r2SCAN on HSE06 geometries run on 4H-carborundum (P6₃mc), arsenic dopant on a silicon site adjacent to a vanadium dopant on a silicon site, 4H polytype, charge +1, spin 1/2, on the hexagonal site of Si and the quasi-cubic site of Si, about Cs symmetry, nucleus: Si with 4 C at 1.86 to 1.89 Å, 3.11 Å from the atom with the most spin, mean of 2 alike (remark: the isotropic part lacks core polarization) finished: A_iso(²⁹Si) = -31.0 MHz, axial component b of the ²⁹Si hyperfine tensor (A∥ = a + 2b) = -1.89 MHz
r2SCAN with HSE06 band edges run on zinc-blende boron monophosphide (F-43m), Kᵢ center, at the chemical-potential limit giving the lowest formation energy, Δμ(K) = -0.54 eV (elemental reference) (remark: a lower state may be missing; not converged with the cell's size; not checked against measurements) finished: defect formation energy ΔH_D,q (q = +1, E_F = E_V) = 10.45 eV, formation energy (E_F = E_g/2) = 11.43 eV
rev-vdW-DF2//r2SCAN+rVV10 run on Si(111), with one H on each top Si atom, reaction Si-H* + Ti(NMe2)4 → Si-Ti(NMe2)3* + HNMe2 (ligand exchange on a hydrogen-ended surface), 1.15 nm² cell (remark: not checked against measurements) finished: ΔE_ads of the pre-reaction complex (negative when bound) = -0.57 eV, final-state energy with the by-product desorbed, referenced to the isolated reactants = -0.03 eV
G0W0@ωB97X-D3(BJ)//ωB97X-D3(BJ) run on gaseous CoCl2(OMe2), name: dichloro(dimethyl ether)cobalt (remark: not checked against measurements) finished: ionisation energy of occupied level 25, counted from the highest, degenerate levels grouped = 15.6 eV, ionisation energy of occupied level 26, counted from the highest, degenerate levels grouped = 17.8 eV, ionisation energy of occupied level 27, counted from the highest, degenerate levels grouped = 17.9 eV, ionisation energy of occupied level 28, counted from the highest, degenerate levels grouped = 18.2 eV, ionisation energy of occupied level 29, counted from the highest, degenerate levels grouped = 22.8 eV, ionisation energy of occupied level 30, counted from the highest, degenerate levels grouped = 22.8 eV
LAK on r2SCAN geometries run on amorphous indium gallium zinc oxide with an atomic ratio of In:Ga:Zn = 1:2:1, Ga atom (with a share of the trapped electrons; neighbours O at 1.87, 1.94 and 1.99 Å; nearest metal Ga at 2.57 Å; 1.54 Å from the defect) at an O vacancy (charge 0; the missing O was bonded to 1 In and 2 Ga; nearest metals Ga at 1.4 Å, Ga at 1.5 Å, In at 3.3 Å, In at 3.4 Å and Ga at 3.5 Å) (remark: such values missed their lab check; a learned potential made the glass; includes a lasting rearrangement of the glass) finished: ⁷¹Ga NMR quadrupolar coupling parameter C_Q = -25.2 MHz, asymmetry parameter of the nuclear quadrupole interaction = 0.43
r2SCAN with half a core hole run on amorphous indium gallium zinc oxide with an atomic ratio of In:Ga:Zn = 1:4:1, O atom (neighbours Zn at 1.93 Å (which has 5 O), Zn at 1.95 Å (4 O), Ga at 2.05 Å (5 O), In at 2.47 Å (4 O); 3.47 Å from the defect) at an O vacancy (charge 0; the missing O was bonded to 1 In, 1 Ga and 1 Zn; nearest metals Ga at 1.5 Å, In at 1.8 Å, Zn at 2.5 Å, Ga at 3.3 Å and Ga at 3.5 Å), 1 eV broadening applied, energy calibrant: measured ZnO peak (remark: such values missed their lab check; a learned potential made the glass) finished: photon energy at which the O K-edge absorption cross section first reaches 0.25 Mb = 531.76 eV, O K-edge absorption centroid position in the 528–548 eV window = 538.71 eV, oxygen K-edge absorption peak energy (1st of 3 peaks) = 535.0 eV, absorption peak position E_peak at the O K edge (peak 2 of 3) = 538.0 eV, energy of the 3rd of 3 absorption maxima at the oxygen K edge = 546.2 eV
r2SCAN+rVV10//rev-vdW-DF2 run on surface reaction SiI₂OCH(CH₃)₂_ads → SiIOCH(CH₃)₂_ads + I_ads on Ti₅Si₃(0001), Si/Ti termination (remark: not checked against measurements; run without spin, with rev-vdW-DF2's change with spin added; the program warned about an electronic state) finished: energy change of the surface reaction, each species adsorbed on its own = -1.41 eV
rev-vdW-DF2//r2SCAN+rVV10 run on silanol-terminated SiO₂(101) in the α-cristobalite structure, α_OH = 4.9 OH/nm² (single silanols only), reaction O-Ga(NMe2)2* + H → O-Ga(NMe2)* + HNMe2 (ligand's removal by a hydrogen atom; following O-H* + Ga(NMe2)3 → O-Ga(NMe2)2* + HNMe2; the grafted Ga is bonded to one O and one OH of the surface), 1.63 nm² slab cell (remark: not checked against measurements; the saddle may be that of another motion) finished: surface reaction barrier from the adsorbed reactant, E_act = 0.11 eV, transition state energy with respect to the isolated reactants = 0.01 eV, energy barrier of the reverse surface reaction, from adsorbed products = 1.92 eV, overall energy barrier including desorption (largest rise from any state to a later one) = 0.85 eV